Calculated properties

r2SCAN+rVV10 gives Mg(OH)Br (magnesium hydroxybromide) [P63mc] a maximum over directions of the lattice thermal conductivity (LTC) at room temperature using r²SCAN with a dispersion correction of 6.7 W/(m·K).
r2SCAN+rVV10 gives WSeS (tungsten sulfoselenide) [P-6m2] (temperature: 300) a maximum over directions of the lattice thermal conductivity (LTC) at room temperature using r²SCAN with a dispersion correction of 108.4 W/(m·K), a direction-averaged phonon thermal conductivity of the isotopically pure crystal at room temperature from the Boltzmann transport equation with r2SCAN of 89.07 W/(m·K), a four-phonon contribution to the total scattering rate of heat-carrying phonons at room temperature (BTE, r2SCAN) of 4.0 %, a phonon MFP at 50% of cumulative κ_L at room temperature from the Boltzmann transport equation with r2SCAN of 284.7 nm, a κ_ph,a (300 K, r2SCAN BTE) of 108.37 W/(m·K) and a κ_lat,b (300 K, BTE, r2SCAN) of 108.37 W/(m·K).
r2SCAN+rVV10 gives MgSi2P2Cl2 [R-3m] a maximum over directions of the lattice thermal conductivity (LTC) at room temperature using r²SCAN with a dispersion correction of 41.7 W/(m·K).
r2SCAN+rVV10 gives α-MgCl2 [R-3m] (temperature: 300) a maximum over directions of the lattice thermal conductivity (LTC) at room temperature using r²SCAN with a dispersion correction of 10.6 W/(m·K), a direction-averaged phonon thermal conductivity of the isotopically pure crystal at room temperature from the Boltzmann transport equation with r2SCAN of 7.69 W/(m·K), a four-phonon contribution to the total scattering rate of heat-carrying phonons at room temperature (BTE, r2SCAN) of 8.0 %, a phonon MFP at 50% of cumulative κ_L at room temperature from the Boltzmann transport equation with r2SCAN of 16.0 nm, a κ_ph,a (300 K, r2SCAN BTE) of 10.58 W/(m·K) and a κ_lat,b (300 K, BTE, r2SCAN) of 10.58 W/(m·K).
r2SCAN+rVV10 gives ThOBr2 [R3m] (temperature: 300) a maximum over directions of the lattice thermal conductivity (LTC) at room temperature using r²SCAN with a dispersion correction of 6.8 W/(m·K), a direction-averaged phonon thermal conductivity of the isotopically pure crystal at room temperature from the Boltzmann transport equation with r2SCAN of 5.08 W/(m·K), a four-phonon contribution to the total scattering rate of heat-carrying phonons at room temperature (BTE, r2SCAN) of 8.0 %, a phonon MFP at 50% of cumulative κ_L at room temperature from the Boltzmann transport equation with r2SCAN of 39.4 nm, a κ_ph,a (300 K, r2SCAN BTE) of 6.79 W/(m·K) and a κ_lat,b (300 K, BTE, r2SCAN) of 6.79 W/(m·K).
r2SCAN+D4 gives GaSiSe [P-3m1] (temperature: 300) a maximum over directions of the lattice thermal conductivity (LTC) at room temperature using r²SCAN with a dispersion correction of 41.1 W/(m·K), a direction-averaged phonon thermal conductivity of the isotopically pure crystal at room temperature from the Boltzmann transport equation with r2SCAN of 30.72 W/(m·K), a four-phonon contribution to the total scattering rate of heat-carrying phonons at room temperature (BTE, r2SCAN) of 11.3 %, a phonon MFP at 50% of cumulative κ_L at room temperature from the Boltzmann transport equation with r2SCAN of 189.6 nm, a κ_ph,a (300 K, r2SCAN BTE) of 41.11 W/(m·K) and a κ_lat,b (300 K, BTE, r2SCAN) of 41.11 W/(m·K).
r2SCAN+rVV10 gives Sb4Te2Se [R-3m] (temperature: 300) (remark: without scattering by electrons; metallic, and in good metals electrons carry most of the heat; the lattice part leaves out scattering by electrons, so may be too high) a maximum over directions of the lattice thermal conductivity (LTC) at room temperature using r²SCAN with a dispersion correction of 2.2 W/(m·K), a direction-averaged phonon thermal conductivity of the isotopically pure crystal at room temperature from the Boltzmann transport equation with r2SCAN of 1.64 W/(m·K), a κ_ph,a (300 K, r2SCAN BTE) of 2.24 W/(m·K), a κ_lat,b (300 K, BTE, r2SCAN) of 2.24 W/(m·K) and a c-axis phonon thermal conductivity κ_ph at room temperature (Boltzmann transport equation, r²SCAN meta-GGA) of 0.40 W/(m·K).
r2SCAN+rVV10 predicts that Bi2O2ICl [Pmma] (temperature: 300) has a maximum over directions of the lattice thermal conductivity (LTC) at room temperature using r²SCAN with a dispersion correction of 4.0 W/(m·K), a direction-averaged phonon thermal conductivity of the isotopically pure crystal at room temperature from the Boltzmann transport equation with r2SCAN of 2.77 W/(m·K), a four-phonon contribution to the total scattering rate of heat-carrying phonons at room temperature (BTE, r2SCAN) of 9.0 %, a phonon MFP at 50% of cumulative κ_L at room temperature from the Boltzmann transport equation with r2SCAN of 26.9 nm, a κ_ph,a (300 K, r2SCAN BTE) of 4.02 W/(m·K) and a κ_lat,b (300 K, BTE, r2SCAN) of 3.85 W/(m·K).
r2SCAN+rVV10 gives the zirconium titanium sulfide ZrTiS6 [Pm] a maximum over directions of the lattice thermal conductivity (LTC) at room temperature using r²SCAN with a dispersion correction of 11.2 W/(m·K).
r2SCAN+rVV10 gives Bi4O4I3Cl [Amm2] a maximum over directions of the lattice thermal conductivity (LTC) at room temperature using r²SCAN with a dispersion correction of 2.9 W/(m·K).
r2SCAN+rVV10 predicts that Ga2HfS4 [P3m1] (temperature: 300) has a maximum over directions of the lattice thermal conductivity (LTC) at room temperature using r²SCAN with a dispersion correction of 26.5 W/(m·K), a direction-averaged phonon thermal conductivity of the isotopically pure crystal at room temperature from the Boltzmann transport equation with r2SCAN of 18.91 W/(m·K), a four-phonon contribution to the total scattering rate of heat-carrying phonons at room temperature (BTE, r2SCAN) of 11.0 %, a phonon MFP at 50% of cumulative κ_L at room temperature from the Boltzmann transport equation with r2SCAN of 93.0 nm, a κ_ph,a (300 K, r2SCAN BTE) of 26.50 W/(m·K) and a κ_lat,b (300 K, BTE, r2SCAN) of 26.50 W/(m·K).
r2SCAN+rVV10 gives ScOBr (scandium oxybromide) [Pmmn] (temperature: 300) a maximum over directions of the lattice thermal conductivity (LTC) at room temperature using r²SCAN with a dispersion correction of 8.8 W/(m·K), a direction-averaged phonon thermal conductivity of the isotopically pure crystal at room temperature from the Boltzmann transport equation with r2SCAN of 5.74 W/(m·K), a four-phonon contribution to the total scattering rate of heat-carrying phonons at room temperature (BTE, r2SCAN) of 19.0 %, a phonon MFP at 50% of cumulative κ_L at room temperature from the Boltzmann transport equation with r2SCAN of 7.2 nm, a κ_ph,a (300 K, r2SCAN BTE) of 8.78 W/(m·K) and a κ_lat,b (300 K, BTE, r2SCAN) of 7.75 W/(m·K).